crystal	system	method	remark	oxygen K-edge photoabsorption cross section at peak 1 of 3 [Mb]	σ_peak (O K-edge, 2nd of 3 peaks) [Mb]	O K-edge XANES peak cross-section (peak 3 of 3) [Mb]
amorphous-phase InGaZnO4	O atom (neighbours Ga at 1.82 Å (which has 4 O), Ga at 1.84 Å (5 O), Zn at 2.10 Å (4 O)), defect-free, melt-quenched sample 2, broadened by 1 eV, energy scale aligned to the experimental peak of ZnO	r²SCAN with half a core hole	not checked against measurements; a learned potential made the glass	1.36	0.90	0.88